First-principles data

Task: estimate the r²SCAN+rVV10 result for EtOH adsorbed on Ir(111), with a quarter layer of O in fcc hollows (2×2) (coverage 0.98 per nm², intact) (remark: not checked against measurements).
Answer: adsorbate binding energy E_b (more negative = stronger binding) -1.15 eV

Task: estimate the HSE06 at r²SCAN's lattice result for a Mg_Si center in diamond cubic silicon (charge -2, Td symmetry, atom: the defect's Mg, with 4 Si as neighbours).
Answer: ω_E (stiffest axis, all other atoms clamped, 64-site cell, 1 k-point) 326 cm⁻¹

Q: What does GGA-PBEsol give for an α-In2Se3-type monolayer of Ga2Se3 (at -2% biaxial strain, relaxed from a polar start, fourfold metal below and sixfold above) (remark: not checked against measurements)?
A: The valence band edge referenced to the upper vacuum level is -5.835 eV and the energy of the conduction band bottom with the top-side vacuum level set to zero is -4.832 eV.

Task: estimate the r²SCAN+rVV10 result for Zr(NMe2)4 adsorbed on a free monolayer of MoS2, with one top S in 16 missing (coverage 0.72 per nm², intact) (remark: the gap nearly closes, so it's sensitive to the cell and method; a bond of the surface opens).
Answer: E_def(surface) 0.01 eV, E(adsorbate in adsorbed geometry) − E(relaxed free adsorbate) 0.31 eV, interaction term of the adsorption energy, with adsorbate and surface in their deformed geometries -1.22 eV and adsorption energy contribution from nonlocal vdW correlation -0.81 eV

Q: What does dielectric-dependent range-separated hybrid r²SCAN give for a single F atom adsorbed on a free-standing β-arsenene monolayer (remark: depends on the cell's size; such values missed their lab check)?
A: The donor level (+/0) above E_v is 1.06 eV, the donor level (+/0) below E_c is 2.02 eV and the vacuum-aligned ε(+1/0) is -5.23 eV.

Task: estimate the r2SCAN meta-GGA result for gallium oxide (C2/m) (β-gallia-type structure, axes b < c < a, β = 104°, in shear on (100) along [010], other stresses relaxed) (remark: this method missed its lab check; the functionals may not fail in the same way; in r2SCAN an instability sets in before the peak; the crystal gives way abruptly).
Answer: theoretical shear strength at the first true-stress peak 14.5 GPa

Q: What does DD-r²SCAN give for a W_Si center in 3C-silicon carbide (in its lowest form at each charge) (remark: not checked against measurements)?
A: The defect relaxation volume in charge state +2 at E_F = E_VBM is 5.5 Å3, the relaxation volume of the defect with charge +2, electron chemical potential at the CBM is 4.9 Å3, the biaxial strain coefficient of the formation energy ((001) plane, tensile strain positive) in charge state +2, Fermi energy at the valence-band maximum is -109 meV/% and the strain sensitivity of the charged-state formation energy at the VBM, q = +2, uniaxial tensile stress along [110], signed per unit tensile strain is -58 meV/%.

Q: What does RPBE//r²SCAN+rVV10 give for the reaction 1/2 H2(g) → H(surface) on Ru(0001) surface carrying 11.9 adsorbed hydrogen atoms per nm², with no termination before adsorption (0.76 nm² cell) (remark: r2SCAN+rVV10 missed its lab check)?
A: The average ΔE of reaction over the coverage range from zero to the present coverage is -0.42 eV and the mean ΔE_rxn from 7.9 nm⁻² up to this coverage is -0.38 eV.

Q: What does ωB97M-V//ωB97X-D3(BJ) give for gaseous RuMe (name: methylruthenium) (remark: not checked against measurements)?
A: The first vertical ionization energy is 7.53 eV.

Task: estimate the r²SCAN+rVV10 result for Al-doped polar orthorhombic Hf0.5Zr0.5O2 (Pca2₁) with Al on 6.25% of cation sites and charge-compensating vacancies on 1.56% of O sites (clamped to the polar phase's (111) plane at -1% biaxial strain, in its own lowest orientation, one quasi-random Hf15Zr15Al2O63 cell).
Answer: effective coordination of Al atoms 4.9, average bond length of Al 1.889 Å, effective coordination of Hf atoms 6.6, average bond length of Hf 2.120 Å, effective coordination of Zr atoms 6.5 and average bond length of Zr 2.130 Å

Task: estimate the harmonic transition-state theory on r²SCAN+rVV10//rev-vdW-DF2 result for the reaction BC* → B* + C* on Ni/Si-terminated NiSi(111) (remark: the same calculation in rev-vdW-DF2 missed its lab check on barriers).
Answer: log₁₀ of the forward rate constant k_f (s⁻¹) at 200 °C -1.0, log₁₀ of the forward rate constant k_f (s⁻¹) at 300 °C 1.5 and log₁₀ of the forward rate constant k_f (s⁻¹) at 400 °C 3.2

Task: estimate the B2GP-PLYP-D3(BJ)//ωB97X-D3(BJ) result for the GeHCl2 + H⁻ channel of DEA to gaseous GeH2Cl2 (remark: not checked against measurements).
Answer: thermochemical reaction threshold ΔE(0 K) 2.84 eV

Task: estimate the DFT-LDA result for (Mg, La) co-substituted perovskite SrTiO3 (1 Mg on Ti sites and 2 La on Sr sites per 4 formula units) (lowest arrangement found, stress-free, space group P1, pseudocubic axes a ≤ b ≤ c) (remark: the same calculation in PBEsol on the r2SCAN+rVV10 structure missed its lab check).
Answer: ion-clamped dielectric constant in the a direction 5.53, ε_∞ (E ∥ b) 5.60 and high-frequency dielectric constant along c 5.68

Task: estimate the HSE06 on r²SCAN geometries result for a Zn atom (bonded to 4 O; 3.22 Å from the defect) at interstitial H (charge -1; as a hydroxyl; nearest metals Zn at 2.4 Å, Zn at 2.4 Å, Zn at 2.6 Å, Zn at 2.8 Å and Zn at 2.9 Å) in a-In-Zn-O (cation ratio In:Zn = 1:5) (remark: such values missed their lab check; a learned potential made the glass; it may ionize in a larger cell; metals trap two of the electrons, and in HSE06 such forms are almost never as stable as charge +1; includes a lasting rearrangement of the glass).
Answer: ⁶⁷Zn quadrupole coupling C_Q (eQV_zz/h) 28.4 MHz

Q: What does r²SCAN ΔSCF give for the metal atom (of those within 4 Å) whose 1s level changes most at an O vacancy (charge +2) in a-In-Zn-O (cation ratio In:Zn = 1:2) (remark: not checked against measurements; a learned potential made the glass; some sites aren't minima in HSE06; some sites include a lasting rearrangement of the glass)?
A: The In 3d XPS BE shift variability between sites where the probed atom is In (1 SD, n = 4) is 0.19 eV.

Q: What does harmonic transition-state theory on optB88-vdW//rev-vdW-DF2 give for CH3CH(CH3)O(a) → CH3C(CH3)O(a) + H(a) on the Al-terminated (110) face of Al3Ti (remark: the same calculation in rev-vdW-DF2 missed its lab check on barriers)?
A: The log₁₀ of the forward rate constant k_f (s⁻¹) at 200 °C is -2.3, the log₁₀ of the forward rate constant k_f (s⁻¹) at 300 °C is 0.4, the log₁₀ of the forward rate constant k_f (s⁻¹) at 400 °C is 2.4 and the log10 of the reverse rate coefficient in s⁻¹ per surface site at 300 °C, for unit coverages of the reacting species is 7.8.

Task: estimate the LAK with a full core hole on r²SCAN geometries result for an O atom (neighbours Zn at 1.92 Å (which has 4 O), Zn at 2.01 Å (5 O), In at 2.06 Å (4 O), Zn at 2.07 Å (5 O)) in amorphous In-Ga-Zn oxide (In:Ga:Zn = 2:1:2) (defect-free, quenched sample 1, 1 eV broadening, energy scale calibrated to ZnO's measured peak) (remark: not checked against measurements; a learned potential made the glass).
Answer: σ_peak (O K-edge absorption, 1st of 4 peaks) 1.18 Mb, σ_peak (O K-edge, 2nd of 4 peaks) 1.08 Mb, O K-edge XAS peak height (absolute cross section, 3rd of 4 peaks) 0.37 Mb and peak absorption cross section σ_peak at the oxygen K edge (4th peak out of 4) 0.38 Mb

Task: estimate the r2SCAN meta-GGA result for an O atom (bonded to 1 In and 2 Zn; 3.37 Å from the defect) at an O vacancy (charge +2; the missing O was bonded to 3 In and 1 Ga; nearest metals In at 2.4 Å, In at 2.6 Å, Ga at 2.7 Å, In at 3.0 Å and Zn at 3.6 Å) in a-InGaZnO4 at a low density of 4.75 g/cm³ (remark: such values missed their lab check; a learned potential made the glass; the structure isn't a minimum in HSE06; includes a lasting rearrangement of the glass).
Answer: C_Q(¹⁷O) 6.19 MHz and EFG asymmetry parameter η 0.52

Task: estimate the HSE06-D3(BJ)//r²SCAN+rVV10 result for the reaction O-H* + Ru(dmpd)2 → O-Ru(dmpd)* + Hdmpd (Ru(dmpd)2 = bis(2,4-dimethylpentadienyl)ruthenium) on amorphous TiO2 with 4.1 OH per nm² (1.46 nm² cell) (remark: r2SCAN+rVV10 missed its lab check on barriers; one patch of a glass that a learned potential made).
Answer: activation barrier from the adsorbed state 0.80 eV and ΔE_TS (vs. separated reactants) -0.74 eV

Q: What does LAK + Boltzmann transport with a constant mean free path give for CaPdPb (P-62m) (r2SCAN structure) (remark: not checked against measurements)?
A: The Δρ_⊥/ρ_0 (orbital, averaged over three axes, Bλ = 100 T·nm) is 1.6 %, the Δρ_⊥/ρ_0 (orbital, averaged over three axes, Bλ = 1000 T·nm) is 30 %, the orbital Δρ_∥/ρ_0 averaged over three axes at Bℓ = 100 T·nm is 0.72 % and the orbital Δρ_∥/ρ_0 averaged over three axes at Bℓ = 1000 T·nm is 10 %.

Q: What does r²SCAN+rVV10 give for HF adsorbed on an α-cristobalite SiO2(101) slab carrying 4.9 Si-CH3 per nm² (coverage 0.61 per nm², intact)?
A: The net Bader charge of the adsorbate is -0.04 e and the change in vacuum level on adsorption is 0.21 eV.

Q: What does r²SCAN+rVV10 give for a Ru_i center in In4AsP3 (P-43m) (an ordered alloy)?
A: The r_min(Ru–P), charge state q = +2 is 2.73 Å, the r_min(Ru–P), charge state q = +1 is 2.34 Å and the r_min(Ru–P), charge state q = 0 is 2.40 Å.

Task: estimate the LAK on r²SCAN geometries result for an In atom (bonded to 6 O; to 5 O without the defect; 2.72 Å from the defect) at interstitial H (charge -1; as a hydroxyl; nearest metals Zn at 2.4 Å, Zn at 2.4 Å, In at 2.7 Å, In at 2.7 Å and Ga at 2.7 Å) in amorphous indium gallium zinc oxide with an atomic ratio of In:Ga:Zn = 5:1:3 (remark: such values missed their lab check, which had only other elements; a learned potential made the glass; it may ionize in a larger cell; metals trap two of the electrons, and in HSE06 such forms are almost never as stable as charge +1; the sign means little, as η is near 1).
Answer: nuclear quadrupole interaction constant C_Q(¹¹⁵In) 192 MHz

Task: estimate the RPBE//rev-vdW-DF2 result for AlH2(acac) adsorbed on Al/Ir-terminated IrAl(110) (acac: acetylacetonate) (remark: the same calculation in rev-vdW-DF2 missed its lab check; a bond is so stretched that an adsorbate may be little more than its pieces).
Answer: adsorption energy ΔE_ads (exothermic negative) -2.80 eV and formation energy relative to Al(s), CH4(g), H2O(g) and H2(g) 2.38 eV

Q: What does r2SCAN meta-GGA give for an In atom (bonded to 5 O; 3.84 Å from the defect) at an O vacancy holding one H (charge -1; as H on metal; the missing O was bonded to 3 In and 1 Zn; nearest metals In at 1.8 Å, In at 2.0 Å, Zn at 2.1 Å, In at 3.2 Å and In at 3.4 Å) in a-In-Zn-O (cation ratio In:Zn = 2:1) (remark: such values missed their lab check, which had only other elements; a learned potential made the glass; it may ionize in a larger cell; metals trap two of the electrons, and in HSE06 such forms are almost never as stable as charge +1; includes a lasting rearrangement of the glass)?
A: The nuclear quadrupole interaction constant C_Q(¹¹⁵In) is 165 MHz and the EFG asymmetry parameter η is 0.40.

Task: estimate the HSE06 on r²SCAN geometries result for an O atom (bonded to 4 In; 2.91 Å from the defect) at interstitial H (charge -1; as a hydroxyl; nearest metals Zn at 2.2 Å, In at 2.4 Å, In at 2.6 Å, Ga at 2.7 Å and Zn at 3.2 Å) in amorphous indium gallium zinc oxide with an atomic ratio of In:Ga:Zn = 4:1:1 (remark: such values missed their lab check; a learned potential made the glass; the structure isn't a minimum in HSE06; metals trap two of the electrons, and in HSE06 such forms are almost never as stable as charge +1; includes a lasting rearrangement of the glass).
Answer: C_Q(¹⁷O) -2.22 MHz

Task: estimate the r²SCAN-D4//ωB97X-D3(BJ) result for the gas-phase dissociative ionization e⁻ + SbCl2(OMe) → SbCl2⁺ + OCH3 + 2 e⁻ (remark: not checked against measurements).
Answer: thermochemical reaction threshold ΔE(0 K) 11.26 eV

Q: What does DD-r²SCAN give for H migration by the interstitial mechanism in Cu2O (Pn-3m) (path: the lowest for long-range travel, charge +1) (remark: not checked against measurements)?
A: The lowest principal value of the elastic dipole difference, saddle point minus orientation-averaged ground state (positive = expansive) is 0.9 eV, the intermediate principal component of the activation elastic dipole, saddle point minus orientation-averaged ground state (positive if it expands the crystal) is 1.1 eV and the largest principal value of the saddle-point elastic dipole tensor relative to the orientationally averaged ground-state dipole tensor (positive for lattice expansion) is 1.5 eV.

Task: estimate the PBEsol ΔSCF on r²SCAN+rVV10 geometries result for a C atom (in C3H9AlNO; bonded to 3 H and C; one of 2 alike) of the adsorbed product of the step N-AlMe(OiPr)* + NH3 → N-Al(NH2)(OiPr)* + CH4 (earlier: AlMe2(OiPr) monomer binds at N-H and loses Me as CH4) on NH2- and NH-covered beta-phase Si3N4(0001) (6.0 and 6.0 per nm², respectively) (coverage 0.67 per nm²) (remark: not checked against measurements; the product may have lower forms).
Answer: chemical shift of the C 1s binding energy against C with 3 H and one C as neighbours in the free AlMe2(OiPr) molecule -1.55 eV

Task: estimate the PBEsol ΔSCF on r²SCAN+rVV10 geometries result for a C atom (bonded to 3 H and N; one of 6 alike) of intact adsorbed SiH(NMe2)3 on bare CoSi2(111), ending in a Si-Co-Si trilayer (coverage 0.91 per nm²) (remark: not checked against measurements; at best metastable, as a reacted form is lower; the hole is probably overscreened in this small cell).
Answer: ΔBE(C 1s) vs. C bonded to 3 H and N in SiH(NMe2)3(g) (adsorbate-free surface work function added) 0.17 eV

Task: estimate the scalar-relativistic CCSD(T) result for the Si–Re pair (neutral atoms, isolated) (lowest electronic state found, relative to the separate atoms) (remark: not checked against measurements; lacks spin-orbit coupling, which matters here; less sure, as one determinant describes the pair poorly).
Answer: pair potential V(r) at r = 1.2 Å 48.13 eV and pair potential V(r) at r = 1.4 Å 18.88 eV

Q: What does PBEsol ΔSCF on r²SCAN+rVV10 geometries give for a surface Al atom (bonded to 5 O, and to N of the adsorbate; 0.9 Å below the adsorbate-free surface's top heavy atom) beside the adsorbed product of the step OH* + aniline → NHPh* + H2O on hydroxylated alpha-phase Al2O3 (0001) with 15.3 × 10¹⁴ bridging OH groups per cm² (coverage 0.73 per nm²) (remark: the product may have lower forms)?
A: The Al 2p3/2 core-level shift with respect to the substrate line is -0.29 eV.